Computed values

With r2SCAN meta-GGA, we obtain for a Sn-for-Bi substitution (Sn_Bi) in Li2Mg2BiAs [P-4m2] (12.5% Sn doping) a lattice constant a of 4.534 Å, a lattice constant c of 6.536 Å, a mean distance from the doped site to its 8 nearest neighbours of 2.803 Å and a change in volume per atom of -0.398 %.
With PBEsol+SOC, we obtain for DyCuAs2 [P4/nmm] (remark: doubtful) a density of states within about 0.2 eV of the Fermi level of 1.740 states/eV per atom.